Simulation summary

r2SCAN+rVV10 run on bare (110)-oriented tungsten surface, surface W atom (bonded to 10 W, and to O of the adsorbate; level with the adsorbate-free surface's top heavy atom; one of 6 alike) beside reacted RuO4 (split into Ru (on W) and 4 × O (on W)), θ = 0.88 nm⁻² (remark: other products may be lower) finished: smallest bonded W–W distance = 2.63 Å, largest bonded W–W distance = 3.19 Å, substrate–adsorbate bond distance d(W–O) = 2.01 Å